Calculated properties

- gas-phase ligand exchange via proton transfer HfCl$_4$ + HN(CH$_3$)$_2$ → Hf(N(CH$_3$)$_2$)Cl$_3$ + HCl: transition-state theory with Eckart tunneling on r2SCAN-D4//ωB97X-D3(BJ) (remark: the same calculation in ωB97M-V missed its lab check on rates) log10 of the rate constant in cm³ molecule⁻¹ s⁻¹ (100 °C, high-pressure limit) -21.4, log10 of the rate constant in cm³ molecule⁻¹ s⁻¹ (200 °C, high-pressure limit) -19.7, log10 of the rate constant in cm³ molecule⁻¹ s⁻¹ (300 °C, high-pressure limit) -18.6, log10 of the rate constant in cm³ molecule⁻¹ s⁻¹ (400 °C, high-pressure limit) -17.8
- gaseous Zn(CF3), name: (trifluoromethyl)zinc: G0W0@ωB97X-D3(BJ)//ωB97X-D3(BJ) (remark: not checked against measurements) binding energy of occupied level 1 (counted from the highest, with levels of like energy grouped) 8.5 eV, binding energy of occupied level 2 (counted from the highest, with levels of like energy grouped) 11.1 eV, binding energy of occupied level 3 (counted from the highest, with levels of like energy grouped) 12.0 eV, binding energy of occupied level 4 (counted from the highest, with levels of like energy grouped) 14.7 eV, binding energy of occupied level 5 (counted from the highest, with levels of like energy grouped) 15.3 eV, binding energy of occupied level 6 (counted from the highest, with levels of like energy grouped) 16.3 eV